Simulation summary

monoclinic hafnia (P2_1/c), interstitial H atom complexed with substitutional Mg on the Hf site (H_i–Mg_Hf), spin-polarized, total moment 1 μB at charge state -2 and 0 μB at charge state -3, not the lowest-energy structure but a metastable one at charge state -2; r²SCAN (remark: one charge is never the lowest (negative U); the pair isn't bound at some charges; the host also self-traps holes; such energies were too low in their lab check); classical (Franck-Condon) emission energy for radiative hole capture at charge -3 0.88 eV